Calculated properties

1. RbIn₃Cr₂O₈(OH)₆ (R3̄m), holes: HSE06+SOC max. power factor/τ (T = 300 K) 8.3 ×10¹⁰ W/(m K² s), max. power factor/τ (T = 600 K) 13 ×10¹⁰ W/(m K² s), max. power factor/τ (T = 900 K) 15 ×10¹⁰ W/(m K² s)
2. Pd₃P₂Se₆S₂ (P3̄m1), conduction electrons: HSE06+SOC maximum power factor divided by relaxation time at 300 K with a Seebeck coefficient magnitude of at least 100 μV/K 6.1 ×10¹⁰ W/(m K² s), maximum power factor divided by relaxation time at 600 K with a Seebeck coefficient magnitude of at least 100 μV/K 18 ×10¹⁰ W/(m K² s)